Simulation summary

| Crystal | Symmetry | Case | Method | Remark | Result |
|---|---|---|---|---|---|
| SbAlSe₃ | P3m1 | - | GGA-PBEsol | doubtful: it includes the strain energy of another functional's geometry | ΔEf -0.47 eV per atom |
| Ti₃HfCN₃ | R3m | Mo dopant on a Ti site (site 1 of 3), +4.5% biaxial strain in the (0001) plane, 1/12 doping | GGA-PBEsol | - | a 3.188 angstrom; lattice parameter c 28.93 angstrom; mean dopant–neighbour distance over the 6 closest atoms 2.223 angstrom; change in cell volume per atom 0.041 % |